When P at the O position (P_O) (next to 2 Hf and 1 Nb) in NbHfO₄ (P4̄2₁m, No. 113) (1 in 16) is calculated with SevenNet-l3i5 (machine-learned potential), the energy of substitution is 5.65 eV.
We ran GAM on a film with its surfaces parallel to the (001) planes of AlAgZr (about 11 Å thick (on the ordered crystal's own axes), with Cu for the outermost Ag) and found that its density of states within about 0.2 eV of the Fermi energy is 0.585 states/eV per atom.
When a (10-10) film of YNb2B6 (about 14 Å thick ({11-20} on the underlying hexagonal axes), with Cr for the outermost Nb) is calculated with r2SCAN, the net magnetic moment μ is 0.22 μ_B/atom.
When the (010) surface of La4AuBr5 (C2/m) (6.1 Å film) is calculated with HSEsol (remark: doubtful: it includes the strain energy of another functional's geometry), the surface energy is 0.55 J/m^2.
When SnGaNiSiO₆ (R3, No. 146) is calculated with optB86b-vdW+SOC (remark: doubtful: it includes the strain energy of another functional's geometry), the formation energy referenced to the R3 phases of NiGaSi₂O₆ and NiGaSn₂O₆ is 54.34 meV per atom.
We ran r2SCAN on a neutral Ti vacancy in Ti3Nb3Ge2Si (P31m) (27-atom cell, from the pure elements) and found that its defect formation energy is 1.77 eV.
We ran PBEsol on the (100) Ni₅Fe₂ surface (C2/c, No. 15) (10.9 Å film) and found that its surface energy is 2.78 J/m^2.
We ran r2SCAN+rVV10 on a nanosheet of WNbS₄ (Cm, No. 8) (2 layers) and found that its calculated bandgap energy is 0.00 eV.
When Zn₃BeSe₃S (R3m, No. 160) is calculated with PET-MAD-S 1.6 (machine-learned potential), the volume per atom is 20.4 Å³ per atom.
We ran LDA on the (010) HgAgRbSe₂ surface (C2/m, No. 12) (6.6 Å film) and found that its E_vac − E_CBM is 3.12 eV.
We ran PET-OMat-S (machine-learned potential) on Pt₃SrBa₃ (R3̄, No. 148) and found that its arithmetic mean of the Voigt and Reuss shear moduli is 12.23 GPa, its E_Hill is 32.07 GPa, its C11 is 41.19 GPa, its C12 is 14.86 GPa, its C13 is 24.16 GPa and its C33 is 53.21 GPa.
We ran rVV10 on Mo₃TiS₂Se₆ (P3m1, No. 156) and found that its density of states within about 0.4 eV of the Fermi energy is 0.172 states/eV per atom.